DFT results

crystal, space group, case, theory, calculated band gap [eV]
Lu3Sc3Ru4Al2, I4/mmm, -, PBEsol, 0.00
monoclinic Ga3In3SSe5, #8, "nanosheet, 2-layer slab", HSE06+D3, 2.11
CoPt3Ni2, C2/m, "(100) surface, 6.5 Å film", LDA, 0.00
tetragonal Ca5GaZn4 (101), #123, 14.2 Å thick, r2SCAN+SOC, 0.00